[HSE06] Rb2Te5 in C2/m, (001) surface, 10.2 Å film: ionisation energy = 3.7 eV
[M11] Yb6O6SeS2 in P-31m (remark: 4f levels left out): computed energy gap = 8.2 eV
[optPBE-vdW] CoPt5 in P-62m, Al substituting for Pt (next to 2 Co and 10 Pt), 1 in 30 (remark: doubtful): total spin magnetic moment of the cell = 21.7 μB
[PBEsol] hexagonal V₄C₂PS(112̄0) slab in P6̄m2, 4.6 Å film: workfunction = 4.4 eV
[HSE06+D3(BJ)] monoclinic TeAsI in C2/m, P substituting for As (PAs), 1 in 12: ΔE_sub = 0.4 eV
[HSE06] cubic Ti₃Sn in Pm3̄m, Li substituting for Sn (LiSn), 1 in 8: ΔE_sub = 2.7 eV
[MEAM (force field)] monoclinic FeNi₄ in C2/m: B0 = 182 GPa
[PET-MAD-S 1.6 (machine-learned potential)] tetragonal Pb₄MgSeS₄ in I4/m: cell volume per atom = 26 Å³/atom
[r2SCAN] CdZn3Se2Te2 in R3m, (11-20) surface, 6.3 Å film: surface formation energy = 0.3 J m-2
[r2SCAN] monoclinic Zr₂ScIr₆Co₃ in C2/m: ρ = 14.41 g/cm^3, average nearest-neighbor distance = 2.728 Å, cell length a = 9.370 Å, b = 5.663 Å, length of lattice vector c = 6.779 Å, conventional unit-cell parameter β = 93.79 °
[HSE06] triclinic RaGa₂SiSe₆ in P1: cell length a = 6.541 Å, b = 6.612 Å, length of lattice vector c = 6.779 Å
[PBEsol] tetragonal MgIn₁₂Sn₃ in P4/mmm: cell length a = 4.530 Å, length of lattice vector c = 19.77 Å
[r2SCAN] tetragonal HfZrTi₂Mn₂Ru₂ in P4̄m2 (remark: doubtful): D(E) averaged from about 0.4 eV below to about 0.4 eV above EF = 0.732 states/eV per atom, spin polarization near EF = -63.23 %, maximum spin magnetic moment on a single atom = 1.790 μB, orbital magnetic moment of the most magnetic element = 0.022 μB, excess enthalpy over a mechanical mixture of F4̄3m ZrTiMnRu and F4̄3m HfTiMnRu = 1.083 meV/atom
[LDA] cubic ScN, Pb substituting for Sc (PbSc), 1 in 16: D(E) averaged from about 0.4 eV below to about 0.4 eV above EF = 0.131 states/eV per atom
[PBEsol] Co2Pd2Ni5 in C2/m, (100) surface, 15.4 Å film: surface formation energy = 2.9 J m-2
[r2SCAN] Hf5Te4 in I4/m, Sr substituting for Hf (13-fold site), 1 in 15: cell length a = 10.85 Å, length of lattice vector c = 3.865 Å, average nearest-neighbor distance at the 13-coordinate dopant site = 3.409 Å, relative change in volume per atom = 4.369 %
[mBEEF] Y₃Rh₂Sn, (101)-oriented film, about 10 Å thick (on the ordered crystal's own axes), with Pt for the outermost Rh: D(E) averaged from about 0.2 eV below to about 0.2 eV above EF = 0.653 states/eV per atom
[HSE06] orthorhombic AuAg₁₂Sn₃ in Amm2, neutral Au-on-Ag antisite defect (AuAg) (site 1 of 7), 32-atom cell: D(E) averaged from about 0.4 eV below to about 0.4 eV above EF = 0.250 states/eV per atom
[LDA+SOC] orthorhombic Ti₅Ge(010) slab in Cmmm, 19.1 Å film: surface formation energy = 2.2 J m-2
[PBEsol] orthorhombic Y₆Zn₅Al in Cmmm: D(E) averaged from about 0.4 eV below to about 0.4 eV above EF = 0.845 states/eV per atom
[PBEsol+DMFT] WRuNiSi3 in R3m, (11-20) surface, 3.9 Å film: largest local d moment surviving at long times in the paramagnet = 0.077 μB, largest unscreened (instantaneous) d-shell local moment = 1.442 μB, quasiparticle mass renormalization = 1.062
[SevenNet-l3i5+D3(BJ) (machine-learned potential)] orthorhombic Ca₁₂Sn₂SiGeO₄ in Pmm2: cell volume per atom = 21 Å³/atom
[PET-MAD-S 1.6 (machine-learned potential)] orthorhombic Ti₃TaAl₈ in Amm2, Ag substituting for Ti (AgTi) (site 1 of 3), 1 in 9: ΔE_sub = 1.8 eV
[r2SCAN] trigonal Zn₆S₃Se₂Te in P3m1, neutral O interstitial defect (Oᵢ), 36-atom cell: computed widest gap in the density of states around EF = 1.143 eV, computed energy separation between the highest filled and lowest empty states = 1.143 eV
[PBEsol] monoclinic PbCd₅S₂Se₄ in Cm, neutral S vacancy (VS) (3-fold site), 36-atom cell, from the pure elements: defect formation enthalpy ΔHf = 2.2 eV
[optB86b-vdW] β-ZnP₂ in P2₁/c, In substituting for Zn (InZn) (site 1 of 2), 1 in 8 (remark: doubtful: it includes the strain energy of another functional's geometry): ΔE_sub = 1.3 eV
[r²SCAN+D3(BJ)] Hf2ZrTiAsS7 in P1, close pair (remark: doubtful): binding energy Eb of the defect pair (negative for attraction) = -1.629 eV
[PBEsol] triclinic SnSi₅C₂Ge₄ in P1, neutral Si vacancy (VSi) (site 3 of 5), 24-atom cell, from the pure elements (remark: doubtful: it relaxed to a cell whose proportions differ from the given one's by over 8%): defect formation enthalpy ΔHf = 0.8 eV
[r2SCAN] Ga5As4Sb in Cm, Pb substituting for Ga (site 2 of 5), 1 in 15 (remark: doubtful): computed energy separation between the highest filled and lowest empty states = 0.000 eV
[r2SCAN] Ta5MoIr6 in Amm2, far pair: D(E) averaged from about 0.4 eV below to about 0.4 eV above EF = 0.691 states/eV per atom, binding energy Eb of the defect pair (negative for attraction) = 0.077 eV
[SevenNet-l3i5 (machine-learned potential)] orthorhombic Sb₄SeTe₅ in Imm2, neutral Se-on-Te antisite defect (SeTe) (site 4 of 5), 30-atom cell, from the pure elements: defect formation enthalpy ΔHf = -0.1 eV
[HSE06] Ta5RhPt4 in P4/mmm, (101) surface, 8.3 Å film: workfunction = 4.5 eV